At the PBEsol level, Zn2AsBr (space group P2) shows a mean distance from As to its 4 nearest neighbours of 2.407 Å. At the PBE level, Ga2Al2SbAs3 (space group Fmm2) shows a mean distance from As to its 4 nearest neighbours of 2.503 Å.